Simulation summary

Cr3MoSe6 (R-3) by r²SCAN → V/N 20.6 Å³ per atom
Cl5 Na1 Ti1 (P1, #1) by r²SCAN+U → V/N 30.9 Å³ per atom
Y2FeN3 (Immm) by r²SCAN → V/N 12.6 Å³ per atom
Li4 O8 Si3 (P$\bar{4}$, #81) by r²SCAN → V/N 10.2 Å³ per atom